Relaxed structures from a DFT study of the aqueous cleavage of the Ti-O bond of TiF3-OSi(OH)3 (a cluster model of a silicate of Ti) by HCl; 3 further explicit waters, its parts already together

They can include metastable forms and fragments. Learned potentials proposed many of the starting structures.

The reactants' complex (1 Cl, 3 F, 10 H, 7 O, 1 Si and 1 Ti atoms, singlet), relaxed in B3LYP-D4 in a continuum of water:
23
pbc="F F F"
O 0.152 -0.432 -2.414
Si 0.931 -1.177 -1.205
O 2.272 -0.379 -0.681
O 1.289 -2.647 -1.807
O 0.012 -1.266 0.147
Ti -1.326 -1.298 1.308
F -0.522 -2.077 2.727
F -1.533 0.289 2.209
F -2.476 -2.66 1.069
Cl -1.482 2.071 -1.603
O 2.115 1.675 1.106
O -2.65 -0.338 -0.064
O -0.259 2.365 1.12
H -0.337 0.405 -2.217
H 3.014 -0.251 -1.293
H 1.846 -3.248 -1.29
H -3.056 -0.904 -0.742
H -0.74 1.673 1.637
H 2.229 0.939 0.453
H 0.782 2.08 1.092
H -2.325 0.474 -0.54
H 2.699 2.391 0.808
H -0.633 2.316 0.182

The products' complex (1 Cl, 3 F, 10 H, 7 O, 1 Si and 1 Ti atoms, singlet), relaxed in B3LYP-D4 in a continuum of water:
23
pbc="F F F"
O -2.416 0.866 -0.036
Si -1.826 0.143 -1.357
O -2.934 0.176 -2.548
O -1.352 -1.369 -0.912
O -0.469 0.856 -1.962
Ti 2.528 -0.815 0.444
F 4.156 -0.327 -0.16
F 3.047 -2.368 1.19
F 1.939 -1.52 -1.124
Cl 2.707 0.448 2.416
O 0.546 -1.177 1.085
O -0.94 0.734 2.252
O 1.739 0.999 -0.406
H -1.905 0.853 0.812
H -3.855 -0.058 -2.36
H -1.033 -1.98 -1.595
H -0.546 1.69 -2.451
H 0.08 -0.493 1.635
H 0.946 0.941 -1.001
H -1.438 0.491 3.05
H -0.472 1.554 2.482
H -0.092 -1.399 0.364
H 1.59 1.756 0.182

An intermediate (1 Cl, 3 F, 10 H, 7 O, 1 Si and 1 Ti atoms, singlet), relaxed in B3LYP-D4 in a continuum of water:
23
pbc="F F F"
O -0.715 -2.418 0.475
Si -1.48 -1.098 -0.134
O -2.855 -1.64 -0.82
O -1.777 -0.087 1.097
O -0.521 -0.368 -1.243
Ti 0.143 0.959 -2.23
F 0.735 0.476 -3.868
F 1.925 0.731 -1.604
F 0.168 2.579 -1.373
Cl -1.934 1.568 -3.172
O 1.689 -1.853 1.704
O 2.116 0.52 0.972
O -0.008 1.97 1.336
H -0.608 -3.203 -0.085
H -3.415 -1.023 -1.316
H -1.176 0.683 1.245
H 2.139 0.539 -0.028
H 0.821 -2.135 1.329
H 1.594 -1.92 2.668
H 1.933 -0.463 1.285
H 1.315 1.092 1.224
H -0.061 2.629 2.046
H -0.028 2.463 0.491

An intermediate (1 Cl, 3 F, 10 H, 7 O, 1 Si and 1 Ti atoms, singlet), relaxed in B3LYP-D4 in a continuum of water:
23
pbc="F F F"
O -0.199 -1.979 1.531
Si -1.469 -1.498 0.591
O -2.438 -2.796 0.445
O -2.321 -0.266 1.238
O -0.773 -1.017 -0.797
Ti -0.009 0.195 -1.906
F -1.46 0.727 -2.873
F 1.714 0.193 -1.119
F 0.551 -0.951 -3.2
Cl -0.611 2.018 -0.251
O 0.937 1.825 -3.03
O 2.015 -0.587 1.319
O 1.289 1.621 2.291
H -0.361 -2.389 2.395
H -3.339 -2.684 0.104
H -2.001 0.626 0.992
H 1.758 0.304 1.805
H 1.706 2.267 -2.634
H 0.366 2.529 -3.38
H 1.222 -1.2 1.445
H 2.012 -0.345 0.346
H 0.65 1.872 1.588
H 0.76 1.535 3.101

An intermediate (1 Cl, 3 F, 10 H, 7 O, 1 Si and 1 Ti atoms, singlet), relaxed in B3LYP-D4 in a continuum of water:
23
pbc="F F F"
O 0.345 2.343 0.011
Si -1.019 1.535 -0.321
O -1.6 2.254 -1.661
O -2.15 1.588 0.852
O -0.676 -0.071 -0.618
Ti -0.605 -1.803 0.639
F -0.8 -0.56 1.985
F -0.012 -2.642 -0.869
F -0.391 -3.212 1.732
Cl -2.84 -2.141 0.287
O 1.452 -1.322 0.873
O 0.158 -0.688 -2.973
O 2.041 1.13 1.758
H 0.982 1.957 0.661
H -2.471 1.996 -1.997
H -2.014 0.987 1.605
H -0.325 -0.284 -1.555
H 1.703 -0.42 1.221
H 1.81 1.267 2.692
H 0.47 -1.6 -2.853
H 0.939 -0.19 -3.266
H 2.027 -1.504 0.112
H 2.977 1.38 1.685

The reactants' complex (1 Cl, 3 F, 10 H, 7 O, 1 Si and 1 Ti atoms, singlet), relaxed in B3LYP-D4 in a continuum of water:
23
pbc="F F F"
O 0.977 -0.094 -2.652
Si 1.643 -0.662 -1.284
O 2.561 0.495 -0.523
O 2.521 -1.942 -1.761
O 0.536 -1.03 -0.151
Ti -0.814 -1.078 1.039
F -0.019 -2.07 2.322
F -0.444 0.569 1.889
F -1.825 -2.421 0.342
Cl -0.644 2.481 -1.807
O -2.563 -0.902 2.378
O -2.027 0.178 -0.244
O 1.028 2.255 0.637
H 0.443 0.73 -2.561
H 3.331 0.866 -0.985
H 2.993 -2.474 -1.102
H -2.558 -0.301 -0.901
H 0.459 1.677 1.234
H -2.796 -0.01 2.684
H 1.75 1.641 0.268
H -1.601 0.929 -0.733
H -3.394 -1.311 2.083
H 0.443 2.474 -0.171
